First-principles data

DFT (LDA) run on rhombohedral Sr2TiPbO6 (R-3, no. 148) finished: atomic volume = 12.8 Å³ per atom